Simulation summary

Task: estimate the hybrid DFT (HSE06) result for the Mn$_{i}$ defect in diamond cubic Si (charge +2, spin 5/2, about Td symmetry, nucleus: Si with 4 Si at 2.36 to 2.43 Å and 1 Mn at 2.77 Å, 2.77 Å from the atom with the most spin, mean of 6 alike).
Answer: spin-up minus spin-down electron count in the atom's Voronoi cell 0.038 electrons, spin-up minus spin-down s occupation in the atom's PAW sphere 0.002 electrons, spin-up minus spin-down p occupation in the atom's PAW sphere 0.013 electrons and N$_d$↑ − N$_d$↓ in the atom's PAW sphere 0.002 electrons